Th2Co17 (space group R-3m), neutral Th vacancy, 38-atom cell by DFT (PBEsol) -> density of electronic states g(E) within roughly 0.4 eV on either side of the Fermi level 1.211 states/eV per atom, near-E_F spin polarization -62.00 %, net spin magnetisation per cell 49.69 Bohr magnetons, highest spin moment of any atom 1.792 Bohr magnetons
Hg2TeSe (space group P-4m2), neutral H interstitial, 32-atom cell, from the pure elements by DFT (PBEsol) (remark: doubtful: it includes the strain energy of another functional's geometry) -> defect formation enthalpy ΔH_f 0.34 eV
SnSi₃(100) surface (space group P2/m, monoclinic), slab thickness 17.1 Å, H-passivated by SCAN (remark: doubtful: it includes the strain energy of another functional's geometry) -> surface energy γ relative to the bulk crystal and gas-phase H₂ 0.206 J/m2
Cs₂PdC₂(11-20) surface (space group P-3m1, trigonal), film thickness 5.7 Å by HSE06@PBE -> valence band maximum below the vacuum level 2.42 eV
WMo (space group Imma, orthorhombic) by DFT (PBE) -> density of electronic states g(E) within roughly 0.4 eV on either side of the Fermi level 0.563 states/eV per atom
Cd₂SeTe(11-20) surface (space group P3m1, trigonal), film thickness 6.6 Å by DFT (PBEsol) -> valence band maximum below the vacuum level 5.60 eV
CoNiGe₂ (space group Pmn2₁, orthorhombic) by DFT (r2SCAN) -> calculated bandgap 0.00 eV
SnGe (space group P3m1), neutral Ge vacancy (next to 3 Ge and 1 Sn), 32-atom cell, Sn-rich by DFT (PBE) -> defect formation enthalpy ΔH_f 0.71 eV